[r²SCAN+rVV10] Sc11Te16 (C2/m): mean atomic volume = 29.5 Å^3/atom
[r2SCAN meta-GGA] Co2AlB2 (I41/amd): mean atomic volume = 8.9 Å^3/atom
[GGA-PBEsol] NaCaLa4Pt6As6 (R-3): E_form = -1.10 eV/atom
[r²SCAN+rVV10] AgCd2AlS4 (Pmn21), neutral Ag vacancy: total magnetic moment difference (cell with one vacancy minus perfect cell) = 0.00 Bohr magnetons
[r²SCAN+U] ZnFe7Si4O16 (P21/c): bulk modulus B0 = 139 GPa
[a learned potential, on slabs that it relaxed and DFT didn't] BaSrPt (R-3m): area-weighted surface energy of the Wulff shape (MLIP-relaxed slabs, no DFT relaxation) = 0.41 J/m², surface area share of the dominant form in the equilibrium morphology (slabs relaxed by ML potential, not DFT) = 41 %, flatness of the equilibrium crystal shape from slabs relaxed with a machine-learning potential rather than DFT = 1.98, Wulff shape elongation (MLIP-relaxed slabs, no DFT relaxation) = 1, Wulff shape sphericity (MLIP-relaxed slabs, no DFT relaxation) = 0.85
[r²SCAN+rVV10] Pd2CuAg (P4/mmm), (102) surface: γ_surf = 1.84 J/m²
[r2SCAN meta-GGA] Li2Ir (P63/mmc): shear modulus = 25 GPa, E = 69 GPa
[r2SCAN meta-GGA] BaSc4RuIr3(0 0 1) (P4/nmm): γ_surf = 0.23 J/m²
[r2SCAN meta-GGA] NaInSiO3 (Cc): magnetic moment = 0.00 μB/atom
[r²SCAN+U] Sr3PbMn4O10 (Pmn21): magnetic moment = 0.00 μB/atom
[GGA-PBEsol] Ba3GeO (Pnma): mean specific surface energy of the Wulff polyhedron = 0.49 J/m², fractional area of the dominant set of symmetry-equivalent faces on the Wulff polyhedron = 60 %, flatness of the Wulff construction = 1.05, elongation ratio of the Wulff shape = 1.03, particle sphericity from the Wulff construction = 0.92, E_f of a 5 nm nanoparticle = -1.276 eV/atom
[r2SCAN meta-GGA] CuSc23Se24S24 (P1): magnetic moment = 0.00 μB/atom
[r²SCANh] Rb24La7ReO24 (Pm): E_form = -1.89 eV/atom
[r2SCAN meta-GGA] TiVSb4 (P4/mcc), spin-restricted: volumetric mass density = 7.75 g/cc, cohesive energy = 3.46 eV/atom, total density of states (TDOS) at EF = 0.661 per eV per atom
[r²SCANh] Mg16TcSb7N24 (Pm): calculated energy band gap = 1.10 eV
[r2SCAN meta-GGA] Hf4AsN4Te(0 0 1) (P2/m): work function = 4.57 eV
[r2SCAN meta-GGA] Be3TaN3 (P63/mmc): bulk modulus B0 = 265 GPa
[r2SCAN meta-GGA] MgHf2N3(1 3 0) (Immm): γ_surf = 1.53 J/m²
[rev-vdW-DF2] TiNb6MoO20 (Pm): E_form = -2.70 eV/atom
[r2SCAN meta-GGA] ThV26 (Im-3m): E_form = 0.03 eV/atom
[r²SCAN, of the electrons alone, at long wavelengths] Al2ZrO5 (Cmcm): optical anisotropy Δn = 0.079, real part of the refractive index = 1.855
[r²SCAN+rVV10] Ge2TeI2(01-18) (R-3m): γ_surf = 0.22 J/m²
[r2SCAN meta-GGA] NaLaTa2O7 (Imma), (301) surface (remark: may be polar): γ_surf = 1.33 J/m²
[r²SCAN+rVV10] RuSbS (P1), spin-restricted: volumetric mass density = 7.31 g/cc, cohesive energy = 4.40 eV/atom, total density of states (TDOS) at EF = 0.096 per eV per atom; vs measured: RuSbS (arsenopyrite type, P21/c): density = 7.76 g/cm³ (298 K, X-ray density)
[r²SCAN+rVV10] Zr3TiIn4Si6Te2 (Amm2): shear modulus = 45 GPa, E = 111 GPa
[DFT-LDA] Cs2BaSiO4 (C2/m): mean atomic volume = 19.2 Å^3/atom
[r2SCAN meta-GGA] V5FeNi2 (P-4m2): bulk modulus B0 = 191 GPa
[DFT (r²SCAN)] triclinic CuWO4 (P-1), start: r²SCAN: r²SCAN bandgap before the G₀W₀ correction = 1.16 eV
[r²SCAN+rVV10] Ra2Ba2O(O2)3 (C2/m): E_form = -2.21 eV/atom
[r2SCAN meta-GGA] MnTiN2(1 1 0) (Pna21) (remark: may be polar): γ_surf = 1.67 J/m²
[r²SCAN+rVV10] Na4Li2PtAs4 (P4/mnc): mean atomic volume = 18.2 Å^3/atom